DFT results

At the r2SCAN+rVV10 level, the (101) surface of Ti3Sn5S12 [Pm] shows an E_surf of 0.32 J m⁻².
At the r²SCAN level, the (11-22) surface of UV2O6 [#162] shows an E_surf of 1.16 J m⁻².
According to r²SCAN, the (100) surface of CsBi5S8 [C2/m] has an E_surf of 0.23 J m⁻².
At the GGA-PBEsol level, the (110) surface of Sr2CuGeSi2 [Fmmm] shows an E_surf of 1.00 J m⁻².
According to r²SCAN, the (22-1) surface of BaBi3 [C2/m] (remark: perhaps lowered by a distortion) has an E_surf of 0.35 J m⁻².
At the r2SCAN+U level, the (20-1) surface of SrLaNiTaO6 [#8] (remark: may be polar) shows an E_surf of 1.33 J m⁻².
According to r²SCAN, the (102) surface of Sr2H2Te [#139] has an E_surf of 0.53 J m⁻².
At the r²SCAN level, the (101) surface of weberite-type Sm3NbO7 [#63] (remark: may be polar) shows an E_surf of 1.19 J m⁻².
At the r²SCAN level, the (10-11) surface of Sr10O(PO4)6 [#143] shows an E_surf of 0.84 J m⁻².
At the r²SCAN level, the (102) surface of La2SbO2 [I4/mmm] shows an E_surf of 0.71 J m⁻².
According to GGA-PBEsol, the (21-30) surface of BaAl5 [#191] has an E_surf of 0.89 J m⁻².
At the r²SCAN level, the (10-11) surface of Hf3TaAl2C2 [P3m1] shows an E_surf of 2.24 J m⁻².
At the r2SCAN+rVV10 level, the (210) surface of Be2Ge2AsP3 [C2] shows an E_surf of 1.27 J m⁻².
According to r2SCAN+rVV10, the (010) surface of RbBiZnTe3 [#63] has an E_surf of 0.31 J m⁻².
According to r²SCAN, the (11-1) surface of ordered Ta2.5Nb0.5C2 [#12] has an E_surf of 2.77 J m⁻².
According to r2SCAN+rVV10, the (310) surface of antiperovskite Sc3AlC [#221] has an E_surf of 2.08 J m⁻².
At the r2SCAN+rVV10 level, the (150) surface of PaMnSi2 [#63] shows an E_surf of 1.73 J m⁻².
According to r2SCAN+rVV10, the (11-21) surface of Nd3AgSiS7 [#173] has an E_surf of 0.89 J m⁻².
According to r2SCAN+rVV10, the (111) surface of HfSiP [P4/nmm] has an E_surf of 1.68 J m⁻².
At the r²SCAN level, the (111) surface of LiBC4N4 [#215] (remark: may be polar) shows an E_surf of 0.39 J m⁻².
According to r²SCAN, the (110) surface of ordered CdTe0.5Se0.5 [#122] has an E_surf of 0.30 J m⁻².
At the r2SCAN+rVV10 level, the (10-13) surface of ZnWN2 [P63mc] shows an E_surf of 2.65 J m⁻².
At the GGA-PBEsol level, the (110) surface of HfNbGe [I4/mmm] shows an E_surf of 2.16 J m⁻².
At the r²SCAN level, the (121) surface of GdAl4 [Imma] shows an E_surf of 1.12 J m⁻².
According to r²SCAN, the (10-17) surface of LuBi(BO3)2 [R-3] (remark: perhaps lowered by a distortion) has an E_surf of 0.67 J m⁻².
At the r2SCAN+rVV10 level, the (331) surface of Heusler Ru2TaGa shows an E_surf of 3.33 J m⁻².
According to r²SCAN, the (10-12) surface of Zr4Ti3 [P63/m] has an E_surf of 1.96 J m⁻².
According to r²SCAN, the (10-10) surface of CaGe2 [#186] has an E_surf of 0.77 J m⁻².
At the r2SCAN+rVV10 level, the (10-2) surface of In6Se7 [P21/m] shows an E_surf of 0.41 J m⁻².
At the r2SCAN+rVV10 level, the (102) surface of CuAuInGaTe4 [#82] shows an E_surf of 0.44 J m⁻².
At the r²SCAN level, the (001) surface of pseudobrookite-type Ti3O5 shows an E_surf of 1.00 J m⁻².
According to DFT-LDA, the (001) surface of HfZr2O [#15] has an E_surf of 2.10 J m⁻².